Calculated properties

| compound | space group | theory | result |
|---|---|---|---|
| YCoC<sub>2</sub> (yttrium cobalt carbide) | Cc | r2SCAN | ρ<sub>calc</sub> 5.96 g/cm3; energy above the lowest-energy combination of other phases -65 meV per atom; cohesive energy (E<sub>coh</sub>) 6.41 eV atom⁻¹; Fermi-level density of states 0.19 per eV per atom |
| CsLiPtSe<sub>3</sub> (cesium lithium platinum selenide) | C2/m | vdW-DF-cx | ρ<sub>calc</sub> 5.95 g/cm3 |